{"formula": "CuCd2GaSe4", "sg": "I-4, no. 82", "xc": "HSE12s", "mean electron mass [m_e]": 0.12}